| crystal | system | theory | remark | result |
|---|---|---|---|---|
| the gas-phase reaction Ta(NEt)(OEt)3 → Ta(NEt)(OEt)2 + OEt | - | a collision-limit estimate on ωB97M(2)//PBE0-D3(BJ) | not checked against measurements | log10(k∞,max/s⁻¹) at 200 °C -31.6; log10(k∞,max/s⁻¹) at 300 °C -22.4; log10(k∞,max/s⁻¹) at 400 °C -16.0 |
| gas-phase reaction Ir(iPr-amd)(CO)2 → Ir(iPr-amd)(CO) + CO | iPr-amd: N,N'-diisopropylacetamidinato | a collision-limit estimate on ωB97M-V//PBE0-D3(BJ) | not checked against measurements | log10(k∞,max/s⁻¹) at 200 °C -11.2; log10(k∞,max/s⁻¹) at 300 °C -6.0; log10(k∞,max/s⁻¹) at 400 °C -2.5 |
| gas-phase reaction HfEtCl3 → HfCl3 + Et | - | a collision-limit estimate on ωB97M-V//PBE0-D3(BJ) | not checked against measurements | log10(k∞,max/s⁻¹) at 200 °C -14.5; log10(k∞,max/s⁻¹) at 300 °C -8.6; log10(k∞,max/s⁻¹) at 400 °C -4.6 |
| gas-phase reaction Zr(CF3)(NMe2)3 → Zr(CF3)(NMe2)2 + NMe2 | - | a collision-limit estimate on ωB97M-V//PBE0-D3(BJ) | not checked against measurements; a species has a lower, rearranged form | log10(k∞,max/s⁻¹) at 200 °C -21.6; log10(k∞,max/s⁻¹) at 300 °C -14.3; log10(k∞,max/s⁻¹) at 400 °C -9.2 |
| gas-phase reaction Te(SMe)2 → Te(SMe) + SMe | - | a collision-limit estimate on CCSD(T)//PBE0-D3(BJ) | not checked against measurements | log10(k∞,max/s⁻¹) at 200 °C -4.1; log10(k∞,max/s⁻¹) at 300 °C -0.2; log10(k∞,max/s⁻¹) at 400 °C 2.6 |
| gas-phase reaction Cu(dmp)2 → Cu(dmp) + dmp | dmp: 3-dimethylaminopropyl | a collision-limit estimate on r2SCAN-D4//PBE0-D3(BJ) | not checked against measurements | log10(k∞,max/s⁻¹) at 200 °C -1.9; log10(k∞,max/s⁻¹) at 300 °C 2.2; log10(k∞,max/s⁻¹) at 400 °C 5.1 |
| gas-phase reaction ZnHI → ZnI + H | - | a collision-limit estimate on r2SCAN-D4//PBE0-D3(BJ) | not checked against measurements | log10(k∞,max/s⁻¹) at 200 °C -18.1; log10(k∞,max/s⁻¹) at 300 °C -12.1; log10(k∞,max/s⁻¹) at 400 °C -7.8 |
| gas-phase reaction GeMe3I → GeMe3 + I | - | a collision-limit estimate on PBE0-D3(BJ) | not checked against measurements | log10(k∞,max/s⁻¹) at 200 °C -17.0; log10(k∞,max/s⁻¹) at 300 °C -11.1; log10(k∞,max/s⁻¹) at 400 °C -7.0 |
| gas-phase reaction [Li(NEt2)]2 → 2 Li(NEt2) | - | a collision-limit estimate on ωB97M-V//PBE0-D3(BJ) | not checked against measurements | log10(k∞,max/s⁻¹) at 200 °C -4.8; log10(k∞,max/s⁻¹) at 300 °C -0.7; log10(k∞,max/s⁻¹) at 400 °C 2.2 |
| gas-phase reaction Mn(CF3)(CO)5 → Mn(CO)5 + CF3 | - | a collision-limit estimate on PBE0-D3(BJ) | not checked against measurements | log10(k∞,max/s⁻¹) at 200 °C -4.6; log10(k∞,max/s⁻¹) at 300 °C -0.6; log10(k∞,max/s⁻¹) at 400 °C 2.2 |
| gas-phase reaction SnI2 → SnI + I | - | a collision-limit estimate on ωB97M-V//PBE0-D3(BJ) | not checked against measurements; spin-orbit coupling is treated only roughly | log10(k∞,max/s⁻¹) at 200 °C -10.7; log10(k∞,max/s⁻¹) at 300 °C -6.1; log10(k∞,max/s⁻¹) at 400 °C -2.9 |
| gas-phase reaction ScCl3(py) → ScCl3 + pyridine | py: pyridine | a collision-limit estimate on r2SCAN-D4//PBE0-D3(BJ) | not checked against measurements | log10(k∞,max/s⁻¹) at 200 °C -0.8; log10(k∞,max/s⁻¹) at 300 °C 2.4; log10(k∞,max/s⁻¹) at 400 °C 4.6 |
| gas-phase reaction AlMe3(OH2) → AlMe3 + H2O | - | a collision-limit estimate on PBE0-D3(BJ) | not checked against measurements | log10(k∞,max/s⁻¹) at 200 °C 9.7; log10(k∞,max/s⁻¹) at 300 °C 10.9; log10(k∞,max/s⁻¹) at 400 °C 11.6 |
| gas-phase reaction NHBr2 → NHBr + Br | - | a collision-limit estimate on PBE0-D3(BJ) | not checked against measurements | log10(k∞,max/s⁻¹) at 200 °C -0.8; log10(k∞,max/s⁻¹) at 300 °C 2.2; log10(k∞,max/s⁻¹) at 400 °C 4.3 |
| gas-phase reaction Ba(dmap)2 → Ba(dmap) + dmap | dmap: 1-dimethylamino-2-propoxo | a collision-limit estimate on PBE0-D3(BJ) | not checked against measurements | log10(k∞,max/s⁻¹) at 200 °C -23.5; log10(k∞,max/s⁻¹) at 300 °C -15.6; log10(k∞,max/s⁻¹) at 400 °C -10.1 |
| the gas-phase reaction NbMeF4 → NbF4 + Me | - | a collision-limit estimate on ωB97M-V//PBE0-D3(BJ) | not checked against measurements | log10(k∞,max/s⁻¹) at 200 °C -7.0; log10(k∞,max/s⁻¹) at 300 °C -2.6; log10(k∞,max/s⁻¹) at 400 °C 0.4 |
| gas-phase reaction Ir(iPr-fmd)3 → Ir(iPr-fmd)2 + iPr-fmd | iPr-fmd: N,N'-diisopropylformamidinato | a collision-limit estimate on r2SCAN-D4//PBE0-D3(BJ) | not checked against measurements | log10(k∞,max/s⁻¹) at 200 °C -6.0; log10(k∞,max/s⁻¹) at 300 °C -1.0; log10(k∞,max/s⁻¹) at 400 °C 2.5 |
| gas-phase reaction Zr(MeCp)F3 → Zr(MeCp)F2 + F | - | a collision-limit estimate on PBE0-D3(BJ) | not checked against measurements | log10(k∞,max/s⁻¹) at 200 °C -50.0; log10(k∞,max/s⁻¹) at 300 °C -38.3; log10(k∞,max/s⁻¹) at 400 °C -30.1 |
| gas-phase reaction TiCl2(OiPr)2 → TiCl2(OiPr) + OiPr | - | a collision-limit estimate on ωB97M-V//PBE0-D3(BJ) | not checked against measurements; unsure, as CCSD(T) disagrees | log10(k∞,max/s⁻¹) at 200 °C -21.7; log10(k∞,max/s⁻¹) at 300 °C -14.3; log10(k∞,max/s⁻¹) at 400 °C -9.1 |
| gas-phase reaction Ir(CO)4 → Ir(CO)3 + CO | - | a collision-limit estimate on CCSD(T)//PBE0-D3(BJ) | not checked against measurements | log10(k∞,max/s⁻¹) at 200 °C 5.7; log10(k∞,max/s⁻¹) at 300 °C 7.9; log10(k∞,max/s⁻¹) at 400 °C 9.5 |
| gas-phase reaction InCl2(StBu) → InCl2 + StBu | - | a collision-limit estimate on r2SCAN-D4//PBE0-D3(BJ) | not checked against measurements | log10(k∞,max/s⁻¹) at 200 °C -10.2; log10(k∞,max/s⁻¹) at 300 °C -4.9; log10(k∞,max/s⁻¹) at 400 °C -1.3 |
| gas-phase reaction [CdI2]2 → 2 CdI2 | - | a collision-limit estimate on ωB97M(2)//PBE0-D3(BJ) | not checked against measurements | log10(k∞,max/s⁻¹) at 200 °C 7.2; log10(k∞,max/s⁻¹) at 300 °C 8.8; log10(k∞,max/s⁻¹) at 400 °C 10.0 |
| gas-phase reaction Mo(CO)3 → Mo(CO)2 + CO | - | a collision-limit estimate on ωB97M-V//PBE0-D3(BJ) | not checked against measurements | log10(k∞,max/s⁻¹) at 200 °C -6.7; log10(k∞,max/s⁻¹) at 300 °C -2.2; log10(k∞,max/s⁻¹) at 400 °C 0.9 |
| gas-phase reaction Zn(allyl)Me → ZnMe + allyl | - | a collision-limit estimate on r2SCAN-D4//PBE0-D3(BJ) | not checked against measurements | log10(k∞,max/s⁻¹) at 200 °C -6.3; log10(k∞,max/s⁻¹) at 300 °C -2.1; log10(k∞,max/s⁻¹) at 400 °C 0.8 |
| gas-phase reaction Co(CO)2(NO)(thf) → Co(CO)(NO)(thf) + CO | thf: tetrahydrofuran | a collision-limit estimate on r2SCAN-D4//PBE0-D3(BJ) | not checked against measurements; the functionals disagree widely; the program warned about an electronic state | log10(k∞,max/s⁻¹) at 200 °C 0.7; log10(k∞,max/s⁻¹) at 300 °C 3.7; log10(k∞,max/s⁻¹) at 400 °C 5.8 |
| gas-phase reaction Al(nBu)Cl2 → AlCl2 + nBu | - | a collision-limit estimate on r2SCAN-D4//PBE0-D3(BJ) | not checked against measurements | log10(k∞,max/s⁻¹) at 200 °C -13.8; log10(k∞,max/s⁻¹) at 300 °C -7.8; log10(k∞,max/s⁻¹) at 400 °C -3.7 |
| gas-phase reaction ZnCl2(thf) → ZnCl2 + THF | thf: tetrahydrofuran | a collision-limit estimate on ωB97M-V//PBE0-D3(BJ) | not checked against measurements | log10(k∞,max/s⁻¹) at 200 °C 9.0; log10(k∞,max/s⁻¹) at 300 °C 10.4; log10(k∞,max/s⁻¹) at 400 °C 11.5 |
| gas-phase reaction BMe2(OH) → BMe(OH) + Me | - | a collision-limit estimate on r2SCAN-D4//PBE0-D3(BJ) | not checked against measurements | log10(k∞,max/s⁻¹) at 200 °C -25.7; log10(k∞,max/s⁻¹) at 300 °C -18.0; log10(k∞,max/s⁻¹) at 400 °C -12.5 |
| gas-phase reaction Cr(CO)5(SMe2) → Cr(CO)4(SMe2) + CO | - | a collision-limit estimate on ωB97M-V//PBE0-D3(BJ) | not checked against measurements | log10(k∞,max/s⁻¹) at 200 °C 2.5; log10(k∞,max/s⁻¹) at 300 °C 5.3; log10(k∞,max/s⁻¹) at 400 °C 7.2 |
| the gas-phase reaction OsCp2 → OsCp + Cp | - | a collision-limit estimate on CCSD(T)//PBE0-D3(BJ) | not checked against measurements | log10(k∞,max/s⁻¹) at 200 °C -48.9; log10(k∞,max/s⁻¹) at 300 °C -36.6; log10(k∞,max/s⁻¹) at 400 °C -27.9 |
| gas-phase reaction MoCl5I → MoCl5 + I | - | a collision-limit estimate on ωB97M-V//PBE0-D3(BJ) | not checked against measurements; unsure, as CCSD(T) disagrees; at the collision or kT/h limit | log10(k∞,max/s⁻¹) at 200 °C 13.0 |
| gas-phase reaction [Ge(OMe)2]2 → 2 Ge(OMe)2 | - | a collision-limit estimate on CCSD(T)//PBE0-D3(BJ) | not checked against measurements | log10(k∞,max/s⁻¹) at 200 °C 8.0; log10(k∞,max/s⁻¹) at 300 °C 10.0; log10(k∞,max/s⁻¹) at 400 °C 11.4 |